Calculated properties

Crystal; Space group; System; Functional; Remark; γ_surf [J m-2]
NbTi₂C₂N; Immm, No. 71; (001) surface plane; r2SCAN; -; 1.7
GaCd₂Ag₂AsTe₆; Cm, No. 8; (010) surface plane; r2SCAN; -; 0.2
lithium metavanadate; C2/c, No. 15; (110) surface plane; r2SCAN; -; 0.4
scandium monoxide; Pmmn, No. 59; (010) surface plane; r2SCAN; -; 1.1
Sr₂K₅O₂; P4/mmm, No. 123; (001) surface plane, another cut; r2SCAN; -; 0.1
TaAlCa₂N₄; I4̄, No. 82; (100) surface plane; r2SCAN; -; 1.6
Ga₂MgGeP₄; I4̄2m, No. 121; (102) surface plane; r2SCAN; -; 0.8
ZrSrTeO₆; P312, No. 149; (0001) surface plane; r2SCAN; may be polar; 1.9
Ag3IO6; C2/m; (20-1) surface; r2SCAN; -; 0.4
AlInNa₂Ge₄; Cc, No. 9; (112̄) surface plane; r2SCAN+rVV10; perhaps lowered by a distortion; 0.8
W₃Nb; Pm3̄n, No. 223; (310) surface plane; r2SCAN; -; 3.1
IrBi₆O₁₂; R3̄, No. 148; (101̄0) surface plane; r2SCAN; -; 0.4
Al₃Zr₅C; P6₃/mcm, No. 193; (112̄2) surface plane; r2SCAN; -; 1.9
Ge₃AsP₃; Pnma, No. 62; (210) surface plane; r2SCAN; may be polar; 0.5
TiPbBa₂O₆; Pmc2₁, No. 26; (100) surface plane; r2SCAN; -; 0.9
IrSr₃O₆; P2₁/c, No. 14; (001) surface plane; r2SCAN; -; 1.1
BeSi₇B₅₅As₇; P1, No. 1; (110) surface plane; r2SCAN+rVV10; may be polar; 2.8
indium bismuthide; P4/mmm, No. 123; (211) surface plane; r2SCAN; perhaps lowered by a distortion; 0.2
Ga₆Ca₅O₁₄; Cmc2₁, No. 36; (110) surface plane; r2SCAN; -; 1.1
YKTe₂; R3̄m, No. 166; (0001) surface plane; r2SCAN; -; 0.4
ZnTe2; Pa-3; (100) surface; r2SCAN+rVV10; -; 0.3
FeTl₂LiF₆; Fm3̄m, No. 225; (111) surface plane; r2SCAN; may be polar; 0.5
Zr2OsPtSb2; P-4m2; (201) surface; r2SCAN; may be polar; 1.8
two-layer pseudowollastonite (CaSiO3); C2/c; (10-1) surface; r2SCAN; -; 0.8
Rb2Cu3Se3; Cmcm; (021) surface; r2SCAN+rVV10; -; 0.2
trifluoramine oxide; R3m, No. 160; (101̄0) surface plane; r2SCAN+rVV10; -; 0.1
RuTiMgS₄; Imma, No. 74; (112) surface plane; r2SCAN; perhaps lowered by a distortion; 0.6
Au3Hg; P-3m1; (10-12) surface; r2SCAN; perhaps lowered by a distortion; 0.5
Ti₃Bi₃O₁₁; Pn3̄, No. 201; (110) surface plane; r2SCAN; -; 0.8
IrNb₆Si; Pmna, No. 53; (102) surface plane; r2SCAN; -; 2.5
thallium monotelluride; Fm3̄m, No. 225; (111) surface plane; r2SCAN+rVV10; -; 0.4
orthorhombic magnesium silicon nitride; -; (120) surface plane; r2SCAN; -; 2.3